Calculated properties

Crystal	Symmetry	System	Method	Remark	Result
slab model of the orthorhombic Pca21 Hf0.5Zr0.5O2 (100) surface (free-standing, 6 cation layers)	-	polar along c, Hf and Zr alternating plane by plane, 1×2 supercell, clean, 1 Be replacing Hf and 1 missing O per 51 Å² cell, dopants placed in the surface cation layer of the face that had the lower vacuum level prior to doping	r²SCAN+rVV10	this method missed its lab check; the doped film is only metastable with the dopants in the middle; includes a rearrangement of a face with the dopants in the middle	segregation energy of Be from the film's middle, negative if favorable -3.069 eV per Be
Al2O3 on InGaZnO4 (both amorphous)	-	O atom (bonded to 2 Al at 1.75 to 1.76 Å and 1 Ga at 1.94 Å; 3.9 Å from the defect's centre; 1.2 Å into the amorphous Al2O3 from the interface) at an O vacancy with 2 N in place of 2 O beside it (charge +2; 0.8 Å into the amorphous InGaZnO4 from the interface) in a stack	HSE06 ΔSCF	atoms' shifts narrowly missed their lab check; one small model of the interface; includes a wider rearrangement of the stack	ΔEB(O 1s) referenced to the average line position inside the a-Al2O3 layer without the defect 0.45 eV
α-cristobalite SiO2(101) with surface densities of 2.4 × 10^14 cm⁻² OSiMe3 and 2.4 × 10^14 cm⁻² OH	-	etch step (*O)Si(CH3)3 + HF(g) + HF(g) → (*O)SiF(CH3)2 + CH4(g) + HF(g) (HF replacing CH3, with a second HF as the proton's relay), 1.63 nm² supercell	rev-vdW-DF2//r²SCAN+rVV10	not checked against measurements	total adsorption energy of both molecules before reaction, negative if bound -1.34 eV; ΔE_rxn (separated reactants → separated products) -1.69 eV; reaction energy ΔE = E(separated products) − E(separated reactants), best site found -1.96 eV; energy of reaction from the isolated reactants to the adsorbed products, without desorption -2.12 eV
one additional O atom incorporated in an amorphous VN matrix	-	begun with parallel moments, mean over cells, without zero-point energy	RPBE on rescaled PBEsol geometries	not checked against measurements; a most stable site has a host atom moved to another place, and a lower one may have been missed; the magnetic state may change with the impurity at a site; the glass itself settled at a site, which makes this unsure; leaves out a cell with no converged saddle; for H in metallic glasses such barriers are mostly above the measured ones; a learned potential made the glass	energy barrier to diffusion E_diff 2.59 eV
atomic I adsorbed on Al-terminated θ-CuAl2(001) precovered with 3.4 CH3CH(CH2)CH3 per nm²	-	1.46 nm² cell	optB88-vdW//rev-vdW-DF2	the same calculation in rev-vdW-DF2 missed its lab check on clean surfaces; the surface itself rearranges	adsorption energy, with more negative values meaning stronger binding -2.94 eV; adsorption energy difference from the bare surface (positive if weaker) -0.11 eV
luzonite Ga3AlAs4	P-43m	interstitial Fe, an ordered alloy	r²SCAN with HSE06 band edges	a lower state may be missing; a further charge may be stable	lowest stable defect charge state 0.00 e
(100)-oriented β-ZrF4 surface	-	ligand transfer F* + TiCl4 → Cl* + TiFCl3, which hands Cl to a top Zr atom (originally bonded to 6 F; already with 1 Cl in place of as many F), 1.54 nm² supercell	RPBE//r²SCAN+rVV10	r2SCAN+rVV10 missed its lab check on barriers; a higher saddle may lie on the way; a lower path may exist	activation energy from the adsorbed state 1.23 eV; apparent activation barrier relative to the separated reactants 1.92 eV; ETS − E_products(ads) 0.97 eV; max_(i<j) (Ej − Ei) along the reaction path, including desorption 1.92 eV
amorphous phase of In-Ga-Zn-O with 2:1:3 cation stoichiometry	-	nearest metal to an H on metal at an O vacancy holding two H (charge 0)	r²SCAN ΔSCF	not checked against measurements; a learned potential made the glass	In 3d XPS binding-energy shift from the element's average in the defect-free film (mean over 7 In-occupied sites) 0.00 eV; minimum In 3d core-level binding-energy shift over 7 In sites (relative to the In mean in the defect-free film) -0.34 eV; ΔBE(In 3d) relative to the In mean in the defect-free film (max of 7 In sites) 0.28 eV; 1σ spread of the In 3d core-level binding-energy shift over 7 sites where that atom is In 0.19 eV; chemical shift of the In 3d binding energy with respect to its average in the defect-free film, averaged over the 3 In atoms bound to 4 O and 1 H 0.09 eV; chemical shift of the In 3d binding energy with respect to its average in the defect-free film, averaged over the 4 In atoms bound to 5 O and 1 H -0.07 eV
zinc blende Si0.5Ge0.5	F-43m, #216	Ta_Si, an ordered alloy, charge 0, spin 1/2, about D2d symmetry, nucleus: Ge with 4 Si at 2.40 Å, 8.21 Å from the atom with the most spin, mean of 8 alike	HSE06	the isotropic part lacks core polarization	⁷³Ge A-tensor principal component with the smallest absolute value -0.47 MHz; ⁷³Ge A-tensor principal component (second largest in magnitude) -0.48 MHz; germanium-73 hyperfine interaction along the principal axis of strongest coupling -0.54 MHz
amorphous phase of In-Ga-Zn-O with 3:2:1 cation stoichiometry	-	Zn atom (bonded to 5 O; 3.16 Å from the defect) at interstitial H (charge +1; as a hydroxyl; nearest metals Ga at 2.5 Å, In at 2.6 Å, In at 2.7 Å, In at 2.8 Å and In at 2.8 Å)	LAK on r²SCAN geometries	such values missed their lab check; a learned potential made the glass; the sign means little, as η is near 1	nuclear quadrupole coupling constant C_Q of ⁶⁷Zn -14.5 MHz
amorphous Ga-Zn oxide (Ga:Zn = 5:1)	-	H on metal at an O vacancy holding two H (charge 0)	r2SCAN	such values missed their lab check, which had only other elements; a learned potential made the glass; some sites include a lasting rearrangement of the glass	mean abs(C_Q) of ²H over 4 sites coordinated by 1 Ga and 1 Zn 0.076 MHz
surface reaction (CH3)2NNH2* → CH3N(CH2)NH2* + H* over Mo(110) in the presence of 2.3 adsorbed acac groups per nm²	-	1.75 nm² cell, acac: acetylacetonate	harmonic transition-state theory on RPBE//rev-vdW-DF2	the layer has a lower arrangement that the search missed; any barrier to entering the layer is left out; may be too fast, as any rise to the separated fragments isn't counted	log10(reaction probability per collision from the gas) at 300 °C, site blocking by the layer ignored -15.9
In-Zn-O in the amorphous phase (In:Zn at. ratio 5:1)	-	O atom (bonded to 2 In and 1 Zn; 3.63 Å from the defect) at an O vacancy holding one H (charge +1; as H on metal; the missing O was bonded to 3 In; nearest metals In at 2.0 Å, In at 2.3 Å, In at 2.3 Å, Zn at 3.0 Å and In at 3.4 Å)	LAK on r²SCAN geometries	such values missed their lab check; a learned potential made the glass	electric quadrupole coupling constant C_Q of the O-17 nucleus 3.10 MHz
gaseous MoCpCl2	-	name: dichloro(cyclopentadienyl)molybdenum	binary-encounter-Bethe (BEB) theory on G0W0 levels//ωB97X-D3(BJ)	not checked against measurements	total electron ionization cross section at 50 eV 23.4 Å²; total electron ionization cross section at 70 eV 24.3 Å²; total electron ionization cross section at 100 eV 23.3 Å²; total electron ionization cross section at 200 eV 18.2 Å²; total electron ionization cross section at 500 eV 10.6 Å²; total electron ionization cross section at 1000 eV 6.36 Å²
single Co adatom on Cu(111) with Ge in a quarter of its top layer	-	-	PBEsol	not checked against measurements; the added element's arrangement is assumed	adatom migration barrier for hopping in the most favourable direction 0.184 eV; surface exchange barrier 0.479 eV
one H atom on free-standing monolayer h-BN with a 21.8° tilt boundary of pentagons and heptagons, with B-B bonds	-	the relaxed defect's two sides differ, and one is called the upper	transition-state theory on r²SCAN+rVV10	not checked against measurements; the atom probably desorbs more easily than it passes; rough, by a factor of ten or more; no tunnelling	log10 of the penetration rate constant in s⁻¹ from the landing site when arriving from above, 25 °C -16.3; log10 of the prefactor for crossing the barrier through the sheet in s⁻¹ (from where it lands from above, 25 °C) 11.8; log10 of the penetration rate constant in s⁻¹ from the landing site when arriving from above, 400 °C 0.2; log10 of the prefactor for crossing the barrier through the sheet in s⁻¹ (from where it lands from above, 400 °C) 12.6